Calculated properties

PBEsol run on triclinic Zr2Ni2P3 (P-1), Pd(Ni) (site 1 of 2), 1 out of 8 finished: mean density of states in a window of roughly ±0.4 eV centred on E_F = 0.441 states/eV per atom
WC run on InBi (P4/nmm), Re substituting for In, 25% Re finished: mean density of states in a window of roughly ±0.4 eV centred on E_F = 0.623 states/eV per atom
PBEsol run on LaScNiS3 (P21/m), (010) surface, 3.7 Å film finished: ionization energy = 4.09 eV
r2SCAN run on cubic NbMnFeAl (F-43m), vanadium-for-Nb substitution, 1 out of 8 (remark: doubtful) finished: mean density of states in a window of roughly ±0.4 eV centred on E_F = 0.566 states/eV per atom, spin polarization around the Fermi energy = -18.74 %, total spin moment m_s of the cell = 39.5 μ_B, max. atomic spin moment m_s = 3.509 μ_B
HSE06 run on VWSn (I4/mmm), (101) surface, 6.2 Å film (remark: doubtful: it includes the strain energy of another functional's geometry) finished: surface energy = 2.15 J m-2
PBEsol run on Mg4Au3As (R-3m) finished: mean density of states in a window of roughly ±0.4 eV centred on E_F = 0.276 states/eV per atom
r2SCAN run on orthorhombic BaBi5 (Immm), (100)-oriented surface, 10.1 Å thick layer (remark: doubtful) finished: mean density of states in a window of roughly ±0.2 eV centred on E_F = 0.487 states/eV per atom
PBEsol run on tetragonal Nb2VC2 (P4/mbm) finished: bulk modulus B_0 = 293 GPa
vdW-DF2 run on orthorhombic ScFe12 (Immm), V(Fe)× (site 2 of 3), Fe-rich limit, 26-atom supercell (remark: doubtful: it includes the strain energy of another functional's geometry) finished: defect formation enthalpy ΔH_f = 1.41 eV
HSE06 run on AgIn3P2Te2 (P-4m2) finished: calculated widest band gap in the vicinity of the Fermi level = 0.725 eV, calculated HOMO-LUMO gap = 0.725 eV
HSE06 run on trigonal YCu2As2 (P-3m1), V(As)×, 30-atom simulation cell, with respect to the elemental phases (remark: doubtful: it includes the strain energy of another functional's geometry) finished: defect formation enthalpy ΔH_f = 1.55 eV
r2SCAN run on tetragonal Rb2NiBr5 (I4mm) (remark: doubtful) finished: hole effective mass m_h* harmonically averaged over directions = 1.625 mₑ
PET-OMAD-S+D3(BJ) (machine-learned potential) run on trigonal ordered Na0.5Li0.5BeAs (P-3m1) finished: wavenumber of the lowest-lying optical phonon at the Brillouin zone centre (negative if imaginary) = 81.11 cm-1
r2SCAN+SOC run on hexagonal magnesium diboride, Y(Mg), 1 out of 8 finished: substitution energy = -1.26 eV
HSE06 run on Ni6Au2Sn4BiSb (P1) finished: calculated bandgap = 0.00 eV
rVV10 run on ε-indium monoselenide (P-6m2), Zr(In) (site 1 of 2), 1 out of 16 (remark: doubtful: the moment doesn't fit the electron count, so bands are partly filled on this k-mesh) finished: total spin moment m_s of the cell = 0.778 μ_B, max. atomic spin moment m_s = 0.263 μ_B